| Crystal | Space group | Theory | Result |
|---|---|---|---|
| K₃Ac₂BiS₆ | #12 | r²SCAN+rVV10 | closest Bi–S contact distance 2.87 Å; closest Ac–S contact distance 2.98 Å; closest K–S contact distance 3.19 Å |
| Hf₃Pt₄Bi₄ | #121 | DFT (r2SCAN) | closest Hf–Pt contact distance 2.69 Å; closest Pt–Bi contact distance 2.76 Å |
| Ca₃Ga₂Sn₄ | #12 | DFT (r2SCAN) | closest Ga–Sn contact distance 2.73 Å; closest Ca–Ga contact distance 3.15 Å; closest Ca–Sn contact distance 3.23 Å |
| MgZn₁₇In | #160 | DFT (r2SCAN) | distance between nearest zinc atoms 2.52 Å; closest Zn–In contact distance 2.87 Å; closest Mg–Zn contact distance 3.00 Å |
| LiBaAlAs₂ | #12 | DFT (r2SCAN) | closest Al–As contact distance 2.45 Å; closest Li–As contact distance 2.51 Å; closest Ba–As contact distance 3.24 Å |
| La₄Ag₂S | #12 | DFT (r2SCAN) | closest La–S contact distance 2.87 Å; distance between nearest silver atoms 2.95 Å |
| Y₅Au₂ | #15 | DFT (r2SCAN) | closest Y–Au contact distance 2.88 Å |
| KBa₃BiO₆ | #167 | DFT (r2SCAN) | closest Bi–O contact distance 2.15 Å; closest K–O contact distance 2.66 Å; closest Ba–O contact distance 2.75 Å |
| Ba₃Rh₄Zn₂ | #12 | DFT (r2SCAN) | distance between nearest rhodium atoms 2.55 Å; closest Rh–Zn contact distance 2.58 Å; closest Ba–Rh contact distance 2.96 Å |
| ZnVP₂O₇ | #2 | r²SCAN+U | closest P–O contact distance 1.48 Å; closest Zn–O contact distance 1.99 Å; closest V–O contact distance 2.08 Å |
| Hf₂GaGe₃ | #38 | DFT (r2SCAN) | distance between nearest germanium atoms 2.64 Å; closest Ga–Ge contact distance 2.67 Å; closest Hf–Ge contact distance 2.73 Å |
| Li2SrSiSe4 | I-42m | DFT (r2SCAN) | closest Si–Se contact distance 2.28 Å; closest Li–Se contact distance 2.59 Å; closest Sr–Se contact distance 3.25 Å |
| MoMnCo₂ | #123 | DFT (r2SCAN) | closest Mn–Co contact distance 2.55 Å; closest Mo–Co contact distance 2.55 Å |
| Sr4Zn2Ga | R-3m | DFT (r2SCAN) | closest Sr–Ga contact distance 3.33 Å; closest Sr–Zn contact distance 3.33 Å |
| Ti₂Nb₆Ru | #12 | DFT (r2SCAN) | closest Ti–Ru contact distance 2.57 Å; distance between nearest niobium atoms 2.70 Å |
| Sc₁₁Ge₁₀ | #139 | DFT (r2SCAN) | distance between nearest germanium atoms 2.52 Å; closest Sc–Ge contact distance 2.59 Å |
| UTeF | #187 | DFT (r2SCAN) | closest U–F contact distance 2.48 Å; closest U–Te contact distance 3.32 Å |
| HfNiPdAl | #186 | DFT (r2SCAN) | closest Ni–Al contact distance 2.47 Å; closest Pd–Al contact distance 2.54 Å; closest Hf–Pd contact distance 2.76 Å |
| Mg2Ag8Ga | C2/m | DFT (r2SCAN) | closest Mg–Ag contact distance 2.82 Å; closest Ag–Ga contact distance 2.83 Å; distance between nearest silver atoms 2.86 Å |
| LaMg3Rh4 | P4/mmm | DFT (r2SCAN) | closest Mg–Rh contact distance 2.73 Å; closest La–Rh contact distance 2.85 Å |
| CaCo₃As₂ | #12 | DFT (r2SCAN) | closest Co–As contact distance 2.32 Å; distance between nearest cobalt atoms 2.40 Å; closest Ca–As contact distance 2.99 Å |
| YAgO₂ | #194 | DFT (r2SCAN) | closest Ag–O contact distance 2.06 Å; closest Y–O contact distance 2.28 Å |
| ScRhPt₆ | #123 | DFT (r2SCAN) | distance between nearest platinum atoms 2.75 Å; closest Rh–Pt contact distance 2.78 Å; closest Sc–Pt contact distance 2.78 Å |
| BaHoFe₄O₇ | #1 | r²SCAN+U | closest Fe–O contact distance 1.89 Å; closest Ho–O contact distance 2.23 Å; closest Ba–O contact distance 2.70 Å |
| CsNpTeSe | #160 | r²SCAN+rVV10 | closest Np–Se contact distance 2.98 Å; closest Np–Te contact distance 3.16 Å; closest Cs–Se contact distance 3.70 Å |
| Rb₂ThPuS₄ | #10 | r²SCAN+rVV10 | closest Th–S contact distance 2.79 Å; closest Pu–S contact distance 2.87 Å; closest Rb–S contact distance 3.29 Å |
| Y₅Mn₂Bi | #140 | DFT (r2SCAN) | distance between nearest manganese atoms 2.91 Å; closest Y–Mn contact distance 3.02 Å; closest Y–Bi contact distance 3.34 Å |
| HgBiAs | P3m1 | r²SCAN+rVV10 | closest Bi–As contact distance 2.83 Å; closest Hg–As contact distance 3.01 Å |
| Rb2U2ZrS6 | C2/m | r²SCAN+rVV10 | closest Zr–S contact distance 2.61 Å; closest U–S contact distance 2.78 Å; closest Rb–S contact distance 3.29 Å |
| EuIn | #123 | DFT (r2SCAN) | closest Eu–In contact distance 3.41 Å |
| Sc₅S₂ | #15 | DFT (r2SCAN) | closest Sc–S contact distance 2.57 Å |
| Y₃Cu₂B₂N₃ | #139 | DFT (r2SCAN) | closest B–N contact distance 1.44 Å; closest Cu–B contact distance 2.19 Å; closest Y–N contact distance 2.33 Å |